Relaxed structures from a DFT study of an O vacancy holding one H in amorphous In-Sn oxide (In:Sn = 1:1)

They can include metastable forms and reference structures, such as a clean host or a free molecule. Learned potentials proposed many of the starting structures, and made any amorphous part.

A periodic cell (HIn28O97Sn28, charge -1), relaxed in r2SCAN:
154
Lattice="12.6437 0 0 0 12.6437 0 0 0 12.6437" pbc="T T T"
O 8.389 11.611 0.014
Sn 0.002 0.219 0.139
In 6.848 6.114 0.334
O 10.827 6.639 0.479
In 7.692 9.705 0.571
O 11.13 3.85 0.801
O 1.211 4.271 0.83
Sn 3.26 5.014 0.755
O 2.41 6.798 0.878
O 6.453 8.051 0.994
O 3.419 9.401 0.998
O 1.193 11.498 1.094
O 10.921 0.435 1.171
In 8.637 0.574 1.233
O 0.351 8.537 1.238
O 3.279 2.903 1.253
O 3.969 12.439 1.3
O 8.411 5.046 1.367
O 5.151 5.281 1.357
In 10.793 8.427 1.582
In 5.25 2.269 1.655
O 6.162 10.564 1.76
O 0.789 1.513 1.902
O 6.661 0.813 1.988
O 9.016 2.439 2.192
Sn 4.955 8.945 2.163
In 11.17 2.14 2.275
In 11.114 5.428 2.266
O 11.303 10.368 2.287
O 8.847 9.104 2.364
Sn 0.629 10.156 2.437
In 2.428 0.338 2.561
Sn 1.605 3.329 2.593
Sn 5.474 12.077 2.846
O 2.791 4.99 2.899
In 1.958 7.079 2.931
O 8.738 12.114 3.091
O 6.088 3.488 3.192
O 12.374 3.733 3.228
Sn 8.121 3.975 3.198
O 12.566 6.645 3.241
O 4.017 7.431 3.214
O 4.281 1.105 3.439
In 5.13 5.562 3.467
O 10.08 7.168 3.513
O 7.312 5.846 3.629
O 1.689 9.031 3.648
O 4.313 10.521 3.639
Sn 9.788 10.505 3.627
O 6.255 8.44 3.717
O 1.405 11.615 3.751
O 9.96 4.52 3.863
Sn 8.101 7.736 3.903
H 2.16 2.445 4.077
O 10.773 1.756 4.318
In 9 0.721 4.737
O 11.558 9.292 4.73
Sn 2.66 10.398 4.841
O 6.373 12.62 4.76
O 8.665 9.453 4.891
Sn 5.762 2.069 4.99
O 7.944 2.594 4.958
Sn 11.335 3.538 5.039
Sn 11.574 7.266 4.964
O 10.548 11.755 4.975
O 4.735 6.016 5.48
In 5.136 8.061 5.45
O 12.08 5.272 5.625
O 0.772 7.388 5.891
O 7.442 7.414 5.943
O 0.13 2.38 5.989
O 3.247 8.802 5.956
O 3.404 11.872 5.982
O 2.475 4.374 6.192
Sn 11.675 10.674 6.221
O 1.12 10.345 6.346
In 2.184 2.316 6.364
O 5.968 9.69 6.406
In 5.493 11.663 6.439
O 10.498 7.15 6.667
O 6.729 4.499 6.794
Sn 1.046 5.569 6.794
O 9.357 0.802 6.893
O 10.456 3.205 6.865
In 7.993 9.496 6.861
In 4.57 4.586 6.976
O 4.185 2.445 7.065
Sn 11.412 1.361 7.16
In 8.236 3.052 7.191
Sn 1.688 8.569 7.288
O 10.096 9.964 7.267
O 12.089 12.208 7.323
O 6.656 1.279 7.358
Sn 7.739 6.172 7.434
O 1.729 1.014 7.813
In 2.413 11.705 7.901
O 9.01 4.88 8.123
O 2.059 6.762 8.075
O 7.37 11.182 8.058
Sn 10.578 8.308 8.287
O 4.615 12.071 8.33
O 12.578 9.034 8.393
Sn 8.157 0.324 8.52
O 0.332 4.733 8.45
O 8.359 8.019 8.451
O 2.728 9.665 8.595
Sn 4.991 1.446 8.678
In 10.938 4.734 8.758
O 3.943 5.018 8.915
O 11.826 1.907 9.016
O 6.484 6.231 8.97
O 8.6 2.24 9.19
O 5.4 8.868 9.361
O 5.831 3.126 9.503
O 10.757 6.732 9.543
O 1.053 11.707 9.539
In 1.134 1.245 9.824
In 6.011 10.963 9.808
O 9.604 12.465 9.829
O 6.559 0.411 9.95
O 3.43 1.418 9.888
In 2.074 5.345 9.859
O 10.484 9.435 9.98
Sn 6.999 7.85 10.172
Sn 0.064 10.123 10.25
Sn 5.443 4.972 10.29
Sn 3.584 8.983 10.256
In 10.316 1.73 10.469
O 1.473 3.259 10.695
O 10.734 4.02 10.785
O 2.748 7.271 10.776
O 7.434 9.722 10.937
In 6.997 2.233 11.033
O 4.33 10.681 11.02
In 9.673 10.926 11.217
O 5.641 6.735 11.312
Sn 10.36 7.609 11.327
O 12.286 8.353 11.251
O 0.602 5.792 11.355
O 8.425 6.963 11.367
O 1.824 9.648 11.358
O 7.128 4.377 11.55
O 3.746 4.505 11.515
O 11.789 11.422 11.56
O 12.077 1.835 11.696
In 3.288 2.271 11.739
O 1.851 0.543 11.887
Sn 12.578 3.918 11.902
O 8.835 1.992 12.045
Sn 1.269 7.702 12.177
O 5.327 2.081 12.26
In 9.218 4.069 12.386
O 9.773 9.159 12.515
In 3.036 11.174 12.562

A periodic cell (HIn28O97Sn28, charge -1), relaxed in HSE06:
154
Lattice="12.6437 0 0 0 12.6437 0 0 0 12.6437" pbc="T T T"
O 8.396 11.609 0.046
Sn 0.011 0.248 0.127
In 6.85 6.124 0.326
O 10.809 6.678 0.508
In 7.692 9.71 0.591
O 11.138 3.886 0.789
O 1.228 4.239 0.789
Sn 3.266 5.021 0.756
O 2.369 6.78 0.86
O 6.466 8.058 1.001
O 3.457 9.372 0.992
O 1.192 11.497 1.056
O 10.931 0.451 1.152
O 3.301 2.92 1.243
O 0.348 8.555 1.207
In 8.62 0.562 1.267
O 8.391 5.044 1.35
O 3.952 12.389 1.305
O 5.138 5.344 1.356
In 10.795 8.441 1.606
In 5.244 2.239 1.682
O 6.173 10.544 1.814
O 0.804 1.507 1.871
O 6.642 0.778 2.018
O 9.009 2.457 2.126
In 11.168 2.168 2.222
Sn 4.968 8.925 2.175
In 11.127 5.44 2.27
O 11.314 10.349 2.331
O 8.861 9.095 2.393
Sn 0.637 10.159 2.397
In 2.418 0.336 2.547
Sn 1.611 3.326 2.561
O 2.764 4.997 2.867
In 1.953 7.071 2.91
Sn 5.438 12.053 2.866
O 6.111 3.505 3.148
O 8.762 12.126 3.124
O 12.39 3.735 3.198
Sn 8.125 3.971 3.173
O 12.55 6.673 3.236
O 4.009 7.423 3.214
O 4.247 1.079 3.412
In 5.175 5.579 3.454
O 7.341 5.835 3.639
O 10.065 7.154 3.572
O 1.659 9.016 3.618
Sn 9.78 10.495 3.648
O 6.252 8.374 3.73
O 4.3 10.479 3.654
O 1.423 11.585 3.712
O 9.975 4.479 3.813
Sn 8.11 7.727 3.942
H 2.164 2.457 4.027
O 10.817 1.754 4.244
In 9.085 0.73 4.751
O 11.513 9.275 4.766
Sn 2.629 10.353 4.824
O 6.289 12.563 4.776
O 7.972 2.562 4.933
O 8.629 9.475 4.904
Sn 5.798 2.034 5.01
Sn 11.355 3.517 5.006
Sn 11.574 7.265 4.982
O 10.57 11.742 4.963
In 5.106 8.044 5.445
O 4.769 5.994 5.471
O 12.073 5.257 5.597
O 0.771 7.37 5.893
O 3.218 8.768 5.946
O 0.138 2.377 5.992
O 7.5 7.397 5.962
O 3.365 11.794 5.991
O 2.457 4.397 6.239
Sn 11.667 10.669 6.221
O 1.09 10.297 6.329
In 2.169 2.36 6.432
O 5.957 9.635 6.431
In 5.439 11.589 6.428
O 10.595 7.157 6.737
O 10.43 3.131 6.778
O 6.744 4.509 6.841
Sn 1.002 5.568 6.802
O 9.385 0.734 6.899
In 7.987 9.499 6.877
In 4.584 4.59 6.984
O 4.17 2.48 7.099
Sn 11.418 1.36 7.169
In 8.252 3.059 7.171
O 12.147 12.23 7.241
Sn 1.665 8.556 7.292
O 10.098 9.977 7.277
O 6.677 1.325 7.362
Sn 7.752 6.177 7.459
O 1.762 1.014 7.836
In 2.386 11.693 7.889
O 9.078 4.895 8.033
O 1.999 6.756 8.093
O 7.353 11.193 8.054
Sn 10.581 8.347 8.319
O 4.616 12.093 8.303
O 0.284 4.736 8.444
O 12.579 9.044 8.428
Sn 8.149 0.332 8.507
O 8.361 8.038 8.461
O 2.728 9.654 8.571
Sn 5.001 1.456 8.668
In 10.929 4.834 8.83
O 3.969 5.067 8.917
O 11.839 1.855 9.023
O 6.532 6.235 9.005
O 8.619 2.244 9.151
O 5.393 8.873 9.379
O 5.816 3.129 9.528
O 1.045 11.696 9.524
O 10.717 6.787 9.593
In 1.161 1.24 9.83
In 6.003 10.976 9.808
O 9.566 12.482 9.848
O 6.554 0.423 9.932
O 3.461 1.431 9.898
In 2.09 5.352 9.859
O 10.482 9.472 10.007
Sn 6.995 7.872 10.188
Sn 3.571 8.991 10.235
Sn 5.457 4.982 10.297
Sn 0.063 10.133 10.266
In 10.31 1.744 10.448
O 1.476 3.273 10.667
O 10.728 4.03 10.793
O 2.746 7.287 10.771
In 6.976 2.235 11.042
O 7.402 9.739 10.954
O 4.302 10.689 10.991
In 9.688 10.966 11.246
O 0.602 5.791 11.333
O 5.652 6.738 11.31
O 12.277 8.364 11.255
O 8.415 7.02 11.389
Sn 10.341 7.657 11.366
O 1.821 9.641 11.351
O 7.127 4.383 11.545
O 3.76 4.514 11.521
O 11.799 11.447 11.553
O 12.054 1.865 11.703
In 3.307 2.289 11.734
O 1.834 0.584 11.866
Sn 12.587 3.917 11.881
O 8.82 1.988 12.014
Sn 1.259 7.699 12.157
O 5.334 2.072 12.289
In 9.211 4.024 12.418
O 9.776 9.198 12.543
In 3.053 11.128 12.576

A periodic cell (HIn28O97Sn28, charge +1), relaxed in r2SCAN:
154
Lattice="12.6437 0 0 0 12.6437 0 0 0 12.6437" pbc="T T T"
In 3.026 11.237 0.055
O 8.384 11.584 0.098
Sn 0.006 0.17 0.23
In 6.857 6.057 0.318
O 10.685 6.54 0.435
In 7.607 9.648 0.46
O 11.107 3.828 0.782
Sn 3.268 4.942 0.784
O 2.511 6.797 0.865
O 1.25 4.243 0.984
O 6.407 7.982 0.979
O 3.54 9.44 0.955
O 10.839 0.4 1.203
In 8.553 0.612 1.248
O 3.345 2.854 1.296
O 0.251 8.428 1.31
O 1.109 11.427 1.299
O 5.307 4.923 1.398
O 8.328 4.876 1.368
In 10.683 8.344 1.524
In 5.411 2.643 1.585
O 6.152 10.582 1.726
O 3.796 12.527 1.746
O 0.686 1.542 1.91
O 6.508 0.954 2.035
O 11.095 10.34 2.136
Sn 4.995 8.924 2.181
In 11.177 2.108 2.273
In 11.152 5.385 2.275
O 8.715 9.023 2.292
O 8.985 2.333 2.412
Sn 0.373 10.011 2.601
In 2.042 0.214 2.812
Sn 1.656 3.315 2.822
Sn 5.459 12.074 2.796
O 3.014 5.012 2.861
In 2.031 6.997 2.923
O 12.233 3.705 3.175
O 4.105 7.414 3.221
O 8.418 12.152 3.211
Sn 8.145 3.964 3.276
O 0.025 6.497 3.294
O 10.145 7.146 3.446
Sn 9.552 10.532 3.419
In 5.099 5.521 3.523
O 1.859 8.988 3.458
O 7.282 5.794 3.618
O 5.971 3.356 3.663
O 6.337 8.474 3.716
O 4.398 10.527 3.779
Sn 8.147 7.673 3.894
O 2.654 1.815 3.986
O 9.921 4.546 3.977
O 1.081 11.417 3.967
O 10.933 1.719 4.395
H 1.539 3.993 4.444
O 11.848 9.238 4.458
O 5.788 0.245 4.719
O 10.554 11.666 4.715
In 9.211 0.714 4.763
Sn 2.6 10.25 4.811
Sn 11.695 7.235 4.942
O 8.832 9.367 4.864
O 8.077 2.533 5.083
Sn 11.386 3.557 5.061
Sn 6.117 2.137 5.382
In 5.222 8.076 5.443
O 4.77 6.045 5.531
O 12.047 5.279 5.761
O 0.895 7.294 5.912
O 7.473 7.392 5.899
Sn 11.772 10.676 5.926
O 3.154 11.842 5.908
In 2.299 2.168 6.03
O 3.343 8.802 6.006
O 0.21 2.516 6.08
O 6.106 9.737 6.34
O 1.087 10.104 6.343
In 5.181 11.508 6.258
O 2.621 4.223 6.425
O 4.545 2.417 6.636
O 10.533 7.306 6.574
O 6.775 4.408 6.721
Sn 1.139 5.441 6.793
In 8.133 9.543 6.833
O 12.473 12.296 6.808
O 9.589 0.622 6.92
O 10.502 3.173 6.931
In 4.604 4.695 7.066
O 6.853 1.351 7.239
Sn 11.566 1.362 7.157
O 10.322 10.041 7.174
In 8.373 3.107 7.348
Sn 7.77 6.192 7.41
Sn 1.788 8.455 7.374
In 1.96 11.698 7.688
O 2.045 1.133 7.779
O 2.24 6.641 8.044
O 7.561 11.107 8.146
O 9.053 4.947 8.159
O 4.741 12.104 8.185
Sn 10.716 8.371 8.251
O 8.382 8.034 8.401
Sn 8.316 0.249 8.511
O 0.397 4.766 8.518
O 0.071 8.894 8.536
Sn 5.061 1.406 8.614
O 2.703 9.759 8.594
In 11.012 4.761 8.77
O 6.429 6.222 8.873
O 11.953 1.751 9.042
O 3.962 4.867 9
O 8.712 2.172 9.216
O 5.941 3.089 9.382
O 5.339 8.885 9.377
O 10.785 6.761 9.488
O 0.874 11.761 9.473
In 6 10.967 9.732
O 6.628 0.415 9.835
In 1.302 1.259 9.798
O 3.559 1.44 9.913
In 2.108 5.352 9.899
O 9.687 12.454 9.916
O 10.54 9.486 9.953
Sn 6.963 7.84 10.12
Sn 5.492 4.905 10.296
Sn 3.528 9.112 10.3
Sn 0.061 10.104 10.303
In 10.431 1.698 10.525
O 2.698 7.352 10.746
O 1.553 3.196 10.795
O 10.815 3.966 10.759
O 7.384 9.7 10.922
In 7.074 2.187 10.977
O 4.321 10.803 11.049
O 5.671 6.672 11.29
O 8.406 6.92 11.291
Sn 10.34 7.58 11.274
O 12.26 8.327 11.331
In 9.726 10.932 11.305
O 0.665 5.736 11.443
O 1.793 9.704 11.437
O 7.175 4.336 11.48
O 3.814 4.473 11.564
O 11.821 11.376 11.66
O 12.145 1.792 11.776
In 3.356 2.201 11.819
O 1.936 0.425 11.984
Sn 0.014 3.858 12
O 8.864 2.005 12.09
Sn 1.268 7.686 12.221
O 5.431 2.049 12.251
In 9.273 4.122 12.313
O 9.695 9.106 12.455

A periodic cell (HIn28O97Sn28, charge +1), relaxed in HSE06:
154
Lattice="12.6437 0 0 0 12.6437 0 0 0 12.6437" pbc="T T T"
In 3.02 11.231 0.049
O 8.39 11.588 0.12
Sn 0.026 0.2 0.216
In 6.856 6.07 0.321
O 10.697 6.591 0.477
In 7.618 9.655 0.481
O 11.119 3.864 0.772
Sn 3.271 4.933 0.774
O 2.477 6.772 0.84
O 1.266 4.215 0.954
O 6.419 7.993 0.991
O 3.566 9.461 0.964
O 10.85 0.421 1.164
In 8.539 0.605 1.271
O 3.353 2.852 1.277
O 0.258 8.453 1.291
O 1.102 11.439 1.283
O 5.301 4.92 1.392
O 8.316 4.907 1.354
In 5.401 2.625 1.584
In 10.685 8.355 1.579
O 6.179 10.564 1.783
O 3.78 12.501 1.752
O 0.694 1.539 1.893
O 6.476 0.926 2.046
In 11.164 2.131 2.22
Sn 5.003 8.914 2.187
O 11.106 10.33 2.191
O 8.952 2.39 2.299
In 11.161 5.391 2.284
O 8.723 9.026 2.328
Sn 0.394 10.016 2.579
In 2.031 0.21 2.804
Sn 1.659 3.302 2.8
O 3.002 5.008 2.835
Sn 5.425 12.05 2.799
In 2.02 6.987 2.89
O 12.248 3.7 3.151
O 4.092 7.395 3.172
O 8.469 12.179 3.228
Sn 8.139 3.97 3.252
O 0.006 6.526 3.284
Sn 9.549 10.533 3.449
In 5.103 5.531 3.502
O 10.126 7.148 3.505
O 1.831 8.959 3.462
O 5.978 3.34 3.648
O 7.286 5.783 3.626
O 6.316 8.412 3.736
O 4.383 10.498 3.776
O 9.929 4.515 3.925
Sn 8.144 7.673 3.93
O 1.121 11.39 3.942
O 2.641 1.797 3.978
O 10.902 1.723 4.29
H 1.561 3.953 4.428
O 11.833 9.217 4.493
O 5.755 0.206 4.721
O 10.566 11.646 4.737
In 9.246 0.7 4.806
Sn 2.598 10.205 4.806
O 8.787 9.393 4.883
O 8.06 2.505 5.049
Sn 11.384 3.522 5.025
Sn 11.697 7.226 4.963
Sn 6.12 2.088 5.344
O 4.78 6.023 5.515
In 5.221 8.053 5.47
O 12.061 5.244 5.715
O 0.888 7.268 5.927
O 7.498 7.381 5.927
Sn 11.748 10.639 5.947
O 3.149 11.766 5.928
In 2.276 2.193 6.009
O 0.182 2.459 6.04
O 3.324 8.754 5.998
O 1.068 10.08 6.332
In 5.161 11.477 6.273
O 6.092 9.717 6.357
O 2.595 4.222 6.477
O 4.576 2.441 6.598
O 10.615 7.297 6.641
O 10.457 3.074 6.817
O 6.808 4.46 6.782
Sn 1.104 5.432 6.808
O 12.444 12.265 6.816
O 9.604 0.55 6.934
In 8.116 9.549 6.858
In 4.615 4.672 7.046
Sn 11.558 1.343 7.164
O 6.865 1.367 7.226
O 10.3 10.03 7.186
In 8.379 3.122 7.324
Sn 7.803 6.207 7.449
Sn 1.765 8.445 7.375
In 1.895 11.689 7.65
O 2.034 1.119 7.733
O 9.143 4.956 8.073
O 2.166 6.639 8.074
O 7.56 11.116 8.167
O 4.788 12.125 8.178
Sn 10.704 8.4 8.291
O 8.399 8.056 8.416
Sn 8.32 0.254 8.517
O 0.358 4.757 8.519
O 0.057 8.923 8.546
Sn 5.095 1.412 8.602
O 2.695 9.745 8.572
In 11.012 4.858 8.869
O 6.505 6.237 8.935
O 11.96 1.727 9.036
O 4.004 4.945 8.982
O 8.724 2.176 9.177
O 5.929 3.097 9.39
O 5.341 8.893 9.401
O 0.892 11.762 9.468
O 10.747 6.818 9.553
In 6.003 10.977 9.748
O 6.636 0.433 9.832
In 1.332 1.265 9.755
O 3.569 1.48 9.869
In 2.134 5.362 9.898
O 9.665 12.477 9.946
O 10.553 9.53 9.986
Sn 6.959 7.861 10.159
Sn 5.509 4.921 10.297
Sn 3.518 9.129 10.278
Sn 0.064 10.118 10.307
In 10.434 1.716 10.507
O 2.703 7.374 10.748
O 1.558 3.188 10.775
O 10.804 3.971 10.781
In 7.065 2.201 10.972
O 7.353 9.709 10.955
O 4.303 10.809 11.033
O 5.678 6.672 11.305
O 8.404 6.984 11.334
Sn 10.333 7.631 11.333
O 12.266 8.335 11.326
O 0.673 5.726 11.416
O 1.792 9.707 11.425
In 9.763 10.978 11.35
O 7.178 4.343 11.47
O 3.817 4.482 11.552
O 11.848 11.404 11.653
O 12.135 1.819 11.777
In 3.367 2.208 11.789
O 1.949 0.436 11.973
Sn 0.027 3.856 11.985
O 8.854 1.999 12.058
Sn 1.266 7.69 12.201
O 5.43 2.056 12.251
In 9.259 4.071 12.357
O 9.716 9.153 12.5

A periodic cell (HIn28O97Sn28, charge +1), relaxed in r2SCAN:
154
Lattice="12.6437 0 0 0 12.6437 0 0 0 12.6437" pbc="T T T"
In 3.008 11.26 0.069
O 8.329 11.607 0.064
Sn 12.597 0.149 0.229
In 6.853 6.091 0.313
O 10.677 6.558 0.439
In 7.588 9.678 0.477
O 11.121 3.841 0.792
Sn 3.278 4.965 0.768
O 2.513 6.808 0.845
O 1.254 4.248 0.895
O 6.39 8.014 0.975
O 3.518 9.469 0.986
O 10.758 0.431 1.161
In 8.525 0.614 1.243
O 3.397 2.881 1.216
O 0.268 8.435 1.321
O 1.108 11.431 1.294
O 8.328 4.932 1.378
O 5.29 4.956 1.416
In 5.461 2.67 1.545
In 10.69 8.371 1.518
O 0.573 1.457 1.822
O 6.131 10.612 1.754
O 3.76 12.567 1.779
O 6.487 0.964 2.073
O 11.105 10.366 2.134
In 11.128 2.142 2.238
Sn 4.985 8.945 2.192
In 11.137 5.419 2.275
O 8.715 9.043 2.295
O 8.934 2.382 2.36
Sn 0.385 10.038 2.602
Sn 1.599 3.311 2.682
In 2.004 0.294 2.82
Sn 5.422 12.094 2.839
O 2.91 5.029 2.888
In 2.01 7.047 2.892
O 12.295 3.765 3.201
O 4.09 7.419 3.205
O 8.442 12.172 3.194
Sn 8.132 3.989 3.284
O 0.012 6.532 3.286
Sn 9.562 10.547 3.422
In 5.062 5.524 3.535
O 10.129 7.159 3.451
O 1.844 9.016 3.489
O 7.255 5.797 3.639
O 5.875 3.348 3.692
O 6.323 8.482 3.723
O 4.385 10.544 3.816
H 3.383 2.156 3.893
Sn 8.138 7.69 3.897
O 9.935 4.541 3.951
O 1.103 11.465 3.973
O 10.899 1.751 4.327
O 3.211 1.341 4.394
O 11.827 9.254 4.452
O 10.556 11.685 4.724
O 5.908 0.179 4.774
In 9.198 0.723 4.764
Sn 2.592 10.274 4.841
Sn 11.688 7.247 4.938
O 8.821 9.391 4.864
O 8.052 2.551 5.066
Sn 11.384 3.554 5.051
Sn 6.091 2.105 5.387
O 4.758 6.064 5.533
In 5.21 8.087 5.452
O 12.089 5.268 5.714
O 0.869 7.313 5.932
O 7.483 7.404 5.899
Sn 11.754 10.673 5.934
O 0.239 2.466 6
O 3.324 8.791 6.009
O 3.156 11.788 6.022
In 2.323 2.154 6.187
O 2.591 4.245 6.212
In 5.193 11.494 6.308
O 6.095 9.712 6.384
O 1.06 10.099 6.352
O 10.538 7.28 6.579
O 4.556 2.445 6.721
O 6.781 4.438 6.727
Sn 1.148 5.46 6.78
In 8.13 9.544 6.837
O 12.46 12.284 6.826
O 9.603 0.642 6.908
O 10.528 3.172 6.909
In 4.594 4.699 7.036
O 6.871 1.376 7.245
Sn 11.591 1.366 7.165
O 10.315 10.027 7.18
In 8.377 3.119 7.327
Sn 7.772 6.197 7.407
Sn 1.785 8.456 7.385
In 1.911 11.674 7.736
O 1.943 1.109 7.866
O 2.27 6.629 8.024
O 9.072 4.95 8.136
O 7.562 11.123 8.135
O 4.776 12.125 8.223
Sn 10.712 8.355 8.252
O 8.389 8.035 8.404
Sn 8.331 0.259 8.498
O 0.411 4.753 8.489
Sn 5.108 1.426 8.644
O 0.067 8.874 8.555
O 2.692 9.761 8.61
In 11.023 4.766 8.771
O 6.427 6.244 8.871
O 11.94 1.791 9.042
O 3.958 4.83 8.968
O 8.731 2.187 9.198
O 5.979 3.12 9.389
O 5.336 8.912 9.385
O 10.783 6.755 9.499
O 0.818 11.748 9.505
O 6.665 0.433 9.844
In 6.003 10.992 9.75
In 1.256 1.24 9.884
O 3.573 1.46 9.896
In 2.122 5.351 9.896
O 9.7 12.456 9.899
O 10.52 9.473 9.954
Sn 6.957 7.863 10.115
Sn 5.497 4.928 10.278
Sn 3.527 9.127 10.315
Sn 0.029 10.089 10.323
In 10.421 1.705 10.523
O 2.697 7.359 10.73
O 1.557 3.219 10.771
O 10.812 3.988 10.765
O 7.394 9.721 10.915
In 7.113 2.22 10.964
O 4.317 10.814 11.071
O 5.662 6.696 11.281
O 8.391 6.936 11.29
Sn 10.319 7.591 11.277
In 9.676 10.93 11.284
O 0.65 5.759 11.404
O 12.233 8.335 11.358
O 1.78 9.698 11.442
O 7.173 4.369 11.499
O 3.825 4.506 11.538
O 12.156 1.784 11.736
O 11.776 11.353 11.678
In 3.395 2.224 11.781
Sn 12.642 3.873 11.948
O 1.923 0.435 11.97
O 8.883 2.035 12.083
O 5.476 2.045 12.229
Sn 1.261 7.689 12.204
In 9.269 4.146 12.335
O 9.675 9.12 12.462

A periodic cell (HIn28O97Sn28, charge +1), relaxed in HSE06:
154
Lattice="12.6437 0 0 0 12.6437 0 0 0 12.6437" pbc="T T T"
In 2.998 11.26 0.062
O 8.328 11.607 0.086
Sn 12.606 0.172 0.21
In 6.855 6.102 0.313
O 10.687 6.603 0.482
In 7.599 9.683 0.499
O 11.132 3.868 0.782
Sn 3.281 4.955 0.757
O 2.489 6.788 0.818
O 1.269 4.219 0.88
O 6.403 8.024 0.987
O 3.544 9.5 1
O 10.746 0.45 1.11
O 3.421 2.889 1.161
In 8.516 0.603 1.266
O 0.28 8.452 1.3
O 1.105 11.438 1.264
O 5.288 4.957 1.408
O 8.316 4.951 1.364
In 5.452 2.649 1.542
In 10.695 8.379 1.571
O 0.55 1.43 1.793
O 6.152 10.596 1.81
O 3.735 12.556 1.798
O 6.456 0.935 2.079
In 11.123 2.153 2.186
Sn 4.994 8.937 2.197
O 11.122 10.351 2.188
O 8.903 2.425 2.271
In 11.147 5.42 2.285
O 8.727 9.046 2.331
Sn 0.415 10.046 2.565
Sn 1.613 3.309 2.687
In 1.981 0.316 2.825
Sn 5.384 12.075 2.841
O 2.908 5.043 2.856
In 1.998 7.041 2.857
O 12.303 3.766 3.178
O 4.077 7.413 3.166
O 8.492 12.191 3.213
Sn 8.131 3.991 3.264
O 12.635 6.56 3.279
In 5.069 5.541 3.508
O 10.109 7.155 3.508
O 1.81 8.989 3.495
Sn 9.565 10.545 3.454
O 7.263 5.784 3.643
O 5.89 3.332 3.678
O 6.308 8.42 3.74
O 4.372 10.522 3.822
H 3.308 2.114 3.929
O 9.939 4.513 3.908
Sn 8.137 7.688 3.934
O 1.137 11.44 3.938
O 10.885 1.752 4.237
O 3.174 1.304 4.441
O 11.798 9.23 4.495
O 10.57 11.669 4.741
O 5.865 0.155 4.77
In 9.239 0.717 4.793
Sn 2.583 10.238 4.834
O 8.775 9.417 4.883
O 8.041 2.527 5.033
Sn 11.389 3.523 5.014
Sn 11.687 7.239 4.961
Sn 6.1 2.068 5.353
O 4.769 6.043 5.513
In 5.202 8.069 5.47
O 12.095 5.236 5.682
O 0.863 7.285 5.944
O 7.51 7.391 5.925
O 0.219 2.421 5.979
O 3.301 8.75 5.998
Sn 11.731 10.641 5.954
O 3.144 11.714 6.044
In 2.3 2.161 6.197
O 2.57 4.237 6.278
O 1.039 10.074 6.341
In 5.168 11.467 6.309
O 6.079 9.695 6.393
O 10.607 7.274 6.642
O 4.594 2.465 6.686
O 10.484 3.076 6.797
O 6.818 4.483 6.776
Sn 1.114 5.447 6.795
O 12.437 12.26 6.827
O 9.616 0.57 6.916
In 8.11 9.551 6.859
In 4.617 4.684 7.019
Sn 11.581 1.348 7.164
O 6.889 1.391 7.226
O 10.294 10.019 7.194
In 8.387 3.133 7.304
Sn 7.812 6.212 7.444
Sn 1.761 8.444 7.382
In 1.852 11.657 7.708
O 1.94 1.085 7.85
O 9.157 4.957 8.061
O 2.199 6.626 8.052
O 7.564 11.128 8.155
O 4.824 12.148 8.206
Sn 10.698 8.384 8.289
O 8.403 8.057 8.417
Sn 8.335 0.262 8.499
O 0.371 4.746 8.493
Sn 5.143 1.435 8.624
O 0.051 8.896 8.563
O 2.68 9.745 8.588
O 4.004 4.913 8.949
In 11.026 4.861 8.866
O 6.5 6.26 8.921
O 11.944 1.757 9.031
O 8.743 2.189 9.159
O 5.973 3.132 9.39
O 5.337 8.922 9.408
O 0.824 11.738 9.502
O 10.742 6.811 9.56
O 6.673 0.452 9.834
In 6.003 11.005 9.761
In 1.276 1.235 9.865
O 3.597 1.502 9.853
In 2.153 5.359 9.897
O 9.672 12.477 9.928
O 10.529 9.51 9.988
Sn 6.955 7.886 10.149
Sn 5.519 4.948 10.277
Sn 3.515 9.143 10.292
Sn 0.029 10.095 10.329
In 10.424 1.721 10.503
O 2.704 7.38 10.728
O 1.565 3.214 10.752
O 10.814 3.995 10.787
O 7.366 9.732 10.945
In 7.112 2.236 10.95
O 4.295 10.822 11.053
O 5.675 6.699 11.293
O 8.389 7 11.331
Sn 10.31 7.64 11.333
In 9.704 10.972 11.326
O 0.667 5.747 11.385
O 12.24 8.336 11.352
O 1.779 9.696 11.43
O 7.185 4.382 11.481
O 3.83 4.53 11.518
O 12.153 1.804 11.725
In 3.421 2.242 11.742
O 11.796 11.373 11.673
O 1.93 0.442 11.941
Sn 0.019 3.866 11.941
O 8.879 2.036 12.046
O 5.494 2.055 12.223
Sn 1.262 7.688 12.183
In 9.26 4.101 12.373
O 9.696 9.163 12.506
